Simulation summary

We ran HSE06 on the H-decorated V_O near the interface between the (001) face of monoclinic HfO₂ and amorphous SiO₂ (2.0 Å into the amorphous SiO2 from interface 1) (remark: one site in one model; includes a wider rearrangement of the stack; this method missed its lab check) and found that its ε(+1/-1) − E_VBM (monoclinic HfO₂) is 5.01 eV.